formula	case	method	remark	thermodynamic energy threshold E_thr at 0 K [eV]
gas-phase dissociative ionization e⁻ + AgCl(PMe3) → Ag(PMe3) + Cl⁺ + 2 e⁻	-	CCSD(T)//ωB97X-D3(BJ)	not checked against measurements	17.44
the gas-phase dissociative ionization e⁻ + Sn(hmds)(OH) → Sn(OH) + hmds⁺ (rearranged) + 2 e⁻	hmds: bis(trimethylsilyl)amido	B2GP-PLYP-D3(BJ)//ωB97X-D3(BJ)	not checked against measurements	9.24
the gas-phase dissociative electron attachment e⁻ + SnMe2(tBu) → SnMe2 + tBu⁻	-	CCSD(T)//ωB97X-D3(BJ)	not checked against measurements	1.38
gas-phase e⁻ + TiCl₄(C5H5N) → [TiCl₄]⁺ + C5H5N + 2 e⁻	py: pyridine	ωB97M-V//ωB97X-D3(BJ)	not checked against measurements	11.97
gas-phase ion-pair formation e⁻ + TiCl₄·C4H8O → TiCl₄⁻ + C4H8O⁺ + e⁻	thf: tetrahydrofuran	r2SCAN-D4//ωB97X-D3(BJ)	not checked against measurements	7.05
gas-phase dissociative electron attachment e⁻ + TiCp(NH2)2 → TiCp(NH2)⁻ + NH2	-	CCSD(T)//ωB97X-D3(BJ)	not checked against measurements; a ground state's spin is unsure	4.01
gas-phase dissociative ionization e⁻ + MoF5(hmds) → MoF4(hmds)⁺ + F + 2 e⁻	hmds: bis(trimethylsilyl)amido	r2SCAN-D4//ωB97X-D3(BJ)	not checked against measurements	11.01
gas-phase dissociative electron attachment e⁻ + P(SMe)3 → P(SMe)2⁻ + SMe	-	B2GP-PLYP-D3(BJ)//ωB97X-D3(BJ)	not checked against measurements	0.94
gas-phase dissociative electron attachment e⁻ + Ge(NH2)(dmamp) → Ge(NH2)⁻ + dmamp	dmamp: 1-dimethylamino-2-methyl-2-propoxo	PBE0-D3(BJ)//ωB97X-D3(BJ)	not checked against measurements	3.64
the gas-phase dissociative ionization e⁻ + Pt(CO)2(PMe3) → Pt(CO)(PMe3)⁺ + CO + 2 e⁻	-	ωB97M-V//ωB97X-D3(BJ)	not checked against measurements; far from the other functionals	8.10
the gas-phase dissociative ionization e⁻ + NbF4(OiPr) → NbF3(OiPr) + F⁺ + 2 e⁻	-	B2GP-PLYP-D3(BJ)//ωB97X-D3(BJ)	not checked against measurements	22.81
the gas-phase dissociative ionization e⁻ + TaCl3(OEt) → TaCl3 + OEt⁺ (rearranged) + 2 e⁻	-	CCSD(T)//ωB97X-D3(BJ)	not checked against measurements; a ground state's spin is unsure	10.87
gas-phase ion-pair formation e⁻ + ZnEt(NMe2) → ZnEt⁻ + NMe2⁺ (rearranged) + e⁻	-	PBE0-D3(BJ)//ωB97X-D3(BJ)	not checked against measurements	7.93
the gas-phase dissociative electron attachment e⁻ + Pt(CO)3(py) → Pt(CO)2(py)⁻ (as loosely held pieces) + CO	py: pyridine	PBE0-D3(BJ)//ωB97X-D3(BJ)	not checked against measurements	-0.01
the gas-phase ion-pair formation e⁻ + AsMe2(OSiMe3) → AsMe(OSiMe3)⁺ + CH3⁻ + e⁻	-	ωB97M-V//ωB97X-D3(BJ)	not checked against measurements	9.73
the gas-phase dissociative ionization e⁻ + InMe2(OAc) → InMe(OAc)⁺ + CH3 + 2 e⁻	-	CCSD(T)//ωB97X-D3(BJ)	not checked against measurements	9.30